Computed values

At the ωB97X-D3(BJ) level, gaseous La(NEtMe)2(OH) (name: bis(ethylmethylamido)(hydroxo)lanthanum) shows a shortest La–N bond length (central atom to ligand) of 2.301 Å, a longest centre–ligand distance r_max(La–N) of 2.324 Å, a La–O interatomic distance of 2.200 Å, a N–La–N interatomic angle of 113 °, a narrowest N–La–O angle of 119 ° and a maximum N–La–O valence angle of 120 °.